Computed values

Q: What does rev-vdW-DF2//r²SCAN+rVV10 give for Pt(MeCp)Me3 adsorbed on bare α-Al2O3(0001) (molecularly adsorbed at 0.73 per nm²) (remark: not checked against measurements)?
A: The adsorption energy (negative if bound) is -1.12 eV.

Q: What does r²SCAN+rVV10 give for tBuNH2 adsorbed on amorphous HfO2 with 6.7 OH per nm² (molecularly adsorbed at 0.84 per nm²) (remark: not checked against measurements; one small patch, and a learned potential made the glass)?
A: The adsorption energy (negative if bound) is -1.38 eV.

Task: estimate the r²SCAN+rVV10 result for octafluorocyclobutane adsorbed on AlN(0001), with NH2 on three in four of the top Al atoms and NH3 on the rest (molecularly adsorbed at 1.00 per nm²) (remark: not checked against measurements; the slab has an unscreened polarization field).
Answer: adsorption energy (negative if bound) -0.40 eV

Q: What does HSE06-D3//r²SCAN+rVV10 give for N2O on clean anatase TiO2(101) (molecularly adsorbed at 0.86 per nm²)?
A: The adsorption energy (negative if bound) is -0.46 eV.

Task: estimate the rev-vdW-DF2 result for SiMe3(OMe) adsorbed on bare θ-TaN(0001), ending in Ta (molecularly adsorbed at 1.12 per nm²) (remark: the same calculation in r2SCAN+rVV10 missed its lab check; the surface is metastable, as it has a lower form; at best metastable, as a reacted form is lower in r2SCAN+rVV10).
Answer: adsorption energy (negative if bound) -0.85 eV

Q: What does rev-vdW-DF2 give for B2H6 adsorbed on Ru(0001), with a quarter layer of O in hcp hollows (2×2) (coverage 0.99 per nm², intact) (remark: not checked against measurements; at best metastable, as a reacted form is lower in r2SCAN+rVV10)?
A: The adsorption energy (negative if bound) is -0.74 eV.

Task: estimate the HSE06-D3//r²SCAN+rVV10 result for adsorbed GaCl3 on fluorinated bixbyite-phase In2O3(111) with an F density of 10.1 nm⁻² (molecularly adsorbed at 0.56 per nm²) (remark: not checked against measurements; one of several forms of this termination; counts from the monomer, though the vapour can be largely dimers; a bond of the surface opens).
Answer: adsorption energy (negative if bound) -2.24 eV

Q: What does RPBE//rev-vdW-DF2 give for O3 coadsorbed with acac on Rh(111) (acac preadsorbed at 1.3 nm⁻²) (1.57 nm² cell, acac: acetylacetonate) (remark: the same calculation in rev-vdW-DF2 missed its lab check on clean surfaces; an adsorbed state may be short-lived; only a state on top of the layer, and a chemisorbed one may have been missed; it may split as it lands)?
A: The adsorption energy E_ads (negative = bound) is -0.24 eV.

Q: What does RPBE//rev-vdW-DF2 give for the H2O adsorbate on a tetragonal MoSi2(112) slab with Si termination and a pre-existing O adlayer of 12.1 atoms nm⁻² (slab area 1.24 × 10⁻¹⁴ cm² per cell) (remark: the same calculation in rev-vdW-DF2 missed its lab check on clean surfaces; the surface itself rearranges; the layer has a lower arrangement that the search missed; may include a further rebuilding of the surface)?
A: The adsorption energy E_ads (negative = bound) is -0.80 eV and the E_ads − E_ads(clean surface), positive if weaker is -0.66 eV.

Q: What does vdW-DF2 give for SiH2Cl2(ads) on clean Mo(110) (molecularly adsorbed at 0.89 per nm²) (remark: the same calculation in r2SCAN+rVV10 missed its lab check; at best metastable, as a reacted form is lower in r2SCAN+rVV10)?
A: The adsorption energy (negative if bound) is -1.43 eV.

Task: estimate the RPBE-D3//r²SCAN+rVV10 result for Zr(NEtMe)4 adsorbed on amorphous Si3N4 with 4.3 NH2 and 4.3 NH per nm² (molecularly adsorbed at 0.43 per nm²) (remark: not checked against measurements; one small patch, and a learned potential made the glass; the surface is metastable, as it has a lower form; a bond of the surface opens).
Answer: adsorption energy (negative if bound) -1.77 eV

Task: estimate the ωB97M-V//r²SCAN+rVV10 result for WF6 on the (0001) face of low-quartz SiO2 bearing 9.7 geminal silanol groups per nm² (molecularly adsorbed at 0.70 per nm²) (remark: the same calculation in r2SCAN+rVV10 missed its lab check).
Answer: adsorption energy (negative if bound) -0.31 eV

Task: estimate the rev-vdW-DF2//r²SCAN+rVV10 result for AlCl3 adsorbed on Si(100)-(2×1), with one Cl on each dimer atom (coverage 0.85 per nm², intact) (remark: not checked against measurements; counts from the monomer, though the vapour can be largely dimers).
Answer: adsorption energy (negative if bound) -0.41 eV

Task: estimate the rev-vdW-DF2 result for thiophene adsorbed on W(110), with half a layer of O in threefold hollows (2×1) (molecularly adsorbed at 0.88 per nm²) (remark: not checked against measurements).
Answer: adsorption energy (negative if bound) -0.68 eV

Q: What does RPA+rSE@PBEsol//r²SCAN+rVV10 give for SiH4 adsorbed on bare Ge(100), with buckled dimers (p(2×2)) (coverage 0.78 per nm², intact) (remark: not checked against measurements)?
A: The adsorption energy (negative if bound) is -0.30 eV.

Task: estimate the optB88-vdW//rev-vdW-DF2 result for a single I atom bound to the Al/Sc-terminated Al3Sc(111) slab already bearing 12.1 N adatoms per nm² (slab area 1.16 × 10⁻¹⁴ cm² per cell) (remark: the same calculation in rev-vdW-DF2 missed its lab check on clean surfaces; the surface itself rearranges; the layer has a lower arrangement that the search missed; may include a further rebuilding of the surface).
Answer: adsorption energy E_ads (negative = bound) -3.56 eV and E_ads − E_ads(clean surface), positive if weaker -0.50 eV

Task: estimate the rev-vdW-DF2 result for MoCl5 on unpassivated RuO2(110) (molecularly adsorbed at 0.85 per nm²) (remark: the same calculation in r2SCAN+rVV10 missed its lab check; at best metastable, as a reacted form is lower in r2SCAN+rVV10).
Answer: adsorption energy (negative if bound) -2.07 eV

Q: What does rev-vdW-DF2 give for adsorbed CO2 on Co/Si-terminated CoSi2(110) (remark: this method missed its lab check)?
A: The adsorption energy E_ads (negative = bound) is -0.69 eV and the formation energy E_f with respect to gaseous H2O, CH4 and H2 is 1.30 eV.

Task: estimate the rev-vdW-DF2//r²SCAN+rVV10 result for tBuCOOH adsorbed on amorphous Si2N2O with 1.7 NH2, 3.4 OH and 3.4 NH per nm² (molecularly adsorbed at 0.85 per nm²) (remark: not checked against measurements; one small patch, and a learned potential made the glass; the surface is metastable, as it has a lower form).
Answer: adsorption energy (negative if bound) -1.05 eV

Q: What does rev-vdW-DF2 give for adsorbed HI on the aluminum-terminated (001) surface of θ-phase CuAl2 precovered by 10.9 fluorine atoms per square nanometer (slab area 1.46 × 10⁻¹⁴ cm² per cell) (remark: this method missed its lab check on clean surfaces; the surface itself rearranges; the layer rearranges into a lower form than its reference; the search may have missed a lower arrangement of the layer; may include a further rebuilding of the surface)?
A: The adsorption energy E_ads (negative = bound) is -0.03 eV.

Q: What does optB88-vdW//rev-vdW-DF2 give for CH4 on Si-terminated C54-TiSi2(111) (remark: the same calculation in rev-vdW-DF2 missed its lab check)?
A: The adsorption energy E_ads (negative = bound) is -0.17 eV.

Task: estimate the optB88-vdW//rev-vdW-DF2 result for AlH2F adsorbed on the Al-terminated Al3Ta(110) surface (remark: the same calculation in rev-vdW-DF2 missed its lab check).
Answer: adsorption energy E_ads (negative = bound) -2.00 eV and reaction energy of formation from solid aluminum, gaseous HF and gaseous H2 -2.67 eV

Task: estimate the r²SCAN+rVV10 result for Mo(NtBu)2(NMe2)2 adsorbed on bare Cu2O(111) (molecularly adsorbed at 0.81 per nm²) (remark: not checked against measurements).
Answer: adsorption energy (negative if bound) -3.56 eV

Q: What does rev-vdW-DF2//r²SCAN+rVV10 give for trisilylamine adsorbed on a free monolayer of h-BN (molecularly adsorbed at 0.74 per nm²) (remark: not checked against measurements)?
A: The adsorption energy (negative if bound) is -0.48 eV.